[r2SCAN meta-GGA] MnNa2O6Re [P-1]: highest magnetic moment on any atom = 3.30 Bohr magnetons, μ_0M = 0.00 T, modulus of the electron spin polarization P(E_F) = 0.0 %, FM stabilisation energy against the most favourable competing order = -26 meV per magnetic atom
[r2SCAN+U+rVV10] H6MgO6V [R3]: highest magnetic moment on any atom = 0.83 Bohr magnetons, μ_0M = 0.11 T, FM stabilisation energy against the most favourable competing order = 1 meV per magnetic atom
[r2SCAN+rVV10] Cl5KRb2V [P4/mmm]: highest magnetic moment on any atom = 2.41 Bohr magnetons, μ_0M = 0.00 T, FM stabilisation energy against the most favourable competing order = -60 meV per magnetic atom
[r2SCAN meta-GGA] BeGe2Ti2 [P4/mbm]: heat of formation = -0.4 eV atom⁻¹
[r2SCAN+U] Na3Co3Al2O9 [P321]: volume per atom = 10 Å³ per atom
[r2SCAN+rVV10] CuHfKTe3 [Cmcm]: heat of formation = -0.9 eV atom⁻¹
[r2SCAN meta-GGA] Li47N11Te7 [Cm]: calculated bandgap = 2.6 eV
[r2SCAN meta-GGA] Mg3Pb3TlTm [P6_3/mmc]: volume per atom = 26 Å³ per atom